{"compound": "AlFeCu2O4", "space_group": "P-31m, #162", "method": "r2SCAN", "remark": "doubtful: the cells may be in different spin or electronic states, so their differences needn't come from the stated change", "ΔE relative to the P-3m1 configuration [meV per atom]": -52.44}
{"compound": "FeMn", "space_group": "P-6m2, #187", "system": "P-6m2 configuration, 56% heteroatomic pairs", "method": "RPA@PBEsol", "remark": "doubtful: it includes the strain energy of another functional's geometry", "ΔE relative to the P-3m1 configuration [meV per atom]": 6.838}
{"compound": "TaZr3C2", "space_group": "C2/m, #12", "method": "LDA", "remark": "doubtful: it includes the strain energy of another functional's geometry", "ΔE relative to the P-3m1 configuration [meV per atom]": -32.71}